Simulation summary

The (10-10) surface of Fe2Co [P-3m1] (6.9 Å film) was studied in GGA-PBEsol, where its average nearest-neighbor distance equals 2.338 Å, its extent of the slab's atomic coordinates along the surface normal equals 5.603 Å and its minimum nearest-neighbour distance equals 2.264 Å.
Within GGA-PBEsol, the (110) MnCo2Ga3 surface [P4/mmm] (7.8 Å film) is found to have an average nearest-neighbor distance of 2.440 Å, an extent of the slab's atomic coordinates along the surface normal of 6.339 Å and a minimum nearest-neighbour distance of 2.383 Å.
A sheet of Bi3Se4 [R-3m] (1 layer) was studied in r²SCAN+D3(BJ), where its average nearest-neighbor distance equals 2.899 Å, its thickness between the outermost atoms equals 10.01 Å and its a-axis lattice constant equals 4.300 Å.
Within r²SCAN, the (11-20) O3-NaCoO2 surface (5.8 Å film) (remark: doubtful: the run may have ended in a false, metastable or unconverged electronic or spin state) is found to have an average nearest-neighbor distance of 1.989 Å, an extent of the slab's atomic coordinates along the surface normal of 5.021 Å and a minimum nearest-neighbour distance of 1.818 Å.
the (110) Ru2GeSn surface [P4/mmm] (8.7 Å film) was studied in r²SCAN, where its average nearest-neighbor distance equals 2.597 Å, its extent of the slab's atomic coordinates along the surface normal equals 7.061 Å and its minimum nearest-neighbour distance equals 2.524 Å.
The (010) surface of PtNi4CuAl4 [Amm2] (3.8 Å film) was studied in r²SCAN, where its average nearest-neighbor distance equals 2.471 Å, its extent of the slab's atomic coordinates along the surface normal equals 2.225 Å and its minimum nearest-neighbour distance equals 2.409 Å.
Within r²SCAN, the (10-10) CaMgSc2Zn4 surface [R-3m] (4.1 Å film) is found to have an average nearest-neighbor distance of 2.757 Å, an extent of the slab's atomic coordinates along the surface normal of 4.151 Å and a minimum nearest-neighbour distance of 2.649 Å.
Within r²SCAN, the (001) surface of NbNiSi [Pnma] (10.5 Å film) is found to have an average nearest-neighbor distance of 2.399 Å, an extent of the slab's atomic coordinates along the surface normal of 9.231 Å and a minimum nearest-neighbour distance of 2.262 Å.
A (10-10)-oriented film of SrMgAg2Ga2 (about 12 Å thick, with Hg for the outermost Ag) was studied in GGA-PBEsol, where its average nearest-neighbor distance equals 2.778 Å, its thickness between the outermost atoms equals 10.74 Å and its nearest-neighbor distance between a substituted site and the rest of the film equals 2.687 Å.
the (001) CaMgGe surface [Pnma] (12.4 Å film) was studied in HSE, where its average nearest-neighbor distance equals 2.804 Å, its extent of the slab's atomic coordinates along the surface normal equals 11.27 Å and its minimum nearest-neighbour distance equals 2.664 Å.
the (100) AgCuAl2Se4 surface [I-42m] (11.2 Å film) was studied in r²SCAN, where its average nearest-neighbor distance equals 2.375 Å, its extent of the slab's atomic coordinates along the surface normal equals 11.65 Å and its minimum nearest-neighbour distance equals 2.209 Å.
The (010) surface of Ti6MoCo5 [Cmmm] (12.5 Å film) was studied in r²SCAN, where its average nearest-neighbor distance equals 2.494 Å, its extent of the slab's atomic coordinates along the surface normal equals 10.70 Å and its minimum nearest-neighbour distance equals 2.358 Å.
Within r²SCAN, the (100) surface of CaRhGeSi2 [I4mm] (6.2 Å film) is found to have an average nearest-neighbor distance of 2.518 Å, an extent of the slab's atomic coordinates along the surface normal of 4.231 Å and a minimum nearest-neighbour distance of 2.288 Å.
Within r²SCAN, the (100) Sc5Bi surface [Cmmm] (6.7 Å film) is found to have an average nearest-neighbor distance of 3.101 Å, an extent of the slab's atomic coordinates along the surface normal of 4.497 Å and a minimum nearest-neighbour distance of 3.036 Å.
Within r²SCAN, the (010) Zr3C2O surface [C2/m] (4.9 Å film) is found to have an average nearest-neighbor distance of 2.248 Å, an extent of the slab's atomic coordinates along the surface normal of 3.320 Å and a minimum nearest-neighbour distance of 2.235 Å.
Within r²SCAN, the (10-10) LiGaPb2O6 surface [P-31m] (14.0 Å film) is found to have an average nearest-neighbor distance of 1.974 Å, an extent of the slab's atomic coordinates along the surface normal of 13.04 Å and a minimum nearest-neighbour distance of 1.885 Å.
Within r²SCAN, the (101) Ti2V2Mn surface [I4/mmm] (11.8 Å film) is found to have an average nearest-neighbor distance of 2.430 Å, an extent of the slab's atomic coordinates along the surface normal of 11.02 Å and a minimum nearest-neighbour distance of 2.311 Å.
The (11-20) surface of TaWCN [P-6m2] (5.8 Å film) was studied in r²SCAN, where its average nearest-neighbor distance equals 2.085 Å, its extent of the slab's atomic coordinates along the surface normal equals 4.288 Å and its minimum nearest-neighbour distance equals 2.006 Å.
Within GGA-PBEsol, the (100) PbFCl-type NdSeF surface (4.0 Å film) is found to have an average nearest-neighbor distance of 2.553 Å, an extent of the slab's atomic coordinates along the surface normal of 3.177 Å and a minimum nearest-neighbour distance of 2.420 Å.
the (110) B2 ScIr surface (6.8 Å film) was studied in r²SCAN, where its average nearest-neighbor distance equals 2.734 Å, its extent of the slab's atomic coordinates along the surface normal equals 4.646 Å and its minimum nearest-neighbour distance equals 2.682 Å.
the (110) Sc4ZrZn surface [P4/mmm] (6.8 Å film) was studied in r²SCAN, where its average nearest-neighbor distance equals 2.939 Å, its extent of the slab's atomic coordinates along the surface normal equals 4.553 Å and its minimum nearest-neighbour distance equals 2.812 Å.
the (100) Y3InS surface [Cmcm] (7.8 Å film) was studied in r²SCAN, where its average nearest-neighbor distance equals 2.754 Å, its extent of the slab's atomic coordinates along the surface normal equals 6.191 Å and its minimum nearest-neighbour distance equals 2.644 Å.
Within r²SCAN, the (100) CaCu2Al2 surface [P4/nmm] (8.3 Å film) is found to have an average nearest-neighbor distance of 2.538 Å, an extent of the slab's atomic coordinates along the surface normal of 7.227 Å and a minimum nearest-neighbour distance of 2.397 Å.
Within r²SCAN, the (100) surface of ScAlGe [P4/nmm] (15.4 Å film) is found to have an average nearest-neighbor distance of 2.684 Å, an extent of the slab's atomic coordinates along the surface normal of 13.95 Å and a minimum nearest-neighbour distance of 2.563 Å.
Within r²SCAN, the (110) MoPd8 surface [I4/mmm] (17.4 Å film) is found to have an average nearest-neighbor distance of 2.692 Å, an extent of the slab's atomic coordinates along the surface normal of 15.53 Å and a minimum nearest-neighbour distance of 2.655 Å.
the (100) Ca2Rh2Sb surface [C2/c] (14.4 Å film) was studied in GGA-PBEsol, where its average nearest-neighbor distance equals 2.726 Å, its extent of the slab's atomic coordinates along the surface normal equals 12.50 Å and its minimum nearest-neighbour distance equals 2.543 Å.
Within GGA-PBEsol, a (110)-oriented film of Sc2RuSn (about 9 Å thick (on the ordered crystal's own axes), with Fe for the outermost Ru) is found to have an average nearest-neighbor distance of 2.734 Å, a thickness between the outermost atoms of 7.024 Å and a nearest-neighbor distance between a substituted site and the rest of the film of 2.504 Å.
the (100) Ag2SiSe3 surface [Cmc21] (12.0 Å film) was studied in HSE, where its average nearest-neighbor distance equals 2.374 Å, its extent of the slab's atomic coordinates along the surface normal equals 10.09 Å and its minimum nearest-neighbour distance equals 2.223 Å.
The (101) surface of scheelite-type CaMoO4 [I41/a] (9.5 Å film) was studied in HSE, where its average nearest-neighbor distance equals 1.853 Å, its extent of the slab's atomic coordinates along the surface normal equals 8.509 Å and its minimum nearest-neighbour distance equals 1.731 Å.
Within r²SCAN, the (100) SrNiGe3 surface [I4mm] (4.3 Å film) is found to have an average nearest-neighbor distance of 2.541 Å, an extent of the slab's atomic coordinates along the surface normal of 2.763 Å and a minimum nearest-neighbour distance of 2.335 Å.
Within r²SCAN, the (110) Ti2Ru5Al3 surface [P2/m] (8.3 Å film) is found to have an average nearest-neighbor distance of 2.499 Å, an extent of the slab's atomic coordinates along the surface normal of 7.395 Å and a minimum nearest-neighbour distance of 2.367 Å.
Within r²SCAN, the (101) Ca3W2N6 surface [I4/mmm] (7.6 Å film) is found to have an average nearest-neighbor distance of 2.011 Å, an extent of the slab's atomic coordinates along the surface normal of 7.583 Å and a minimum nearest-neighbour distance of 1.797 Å.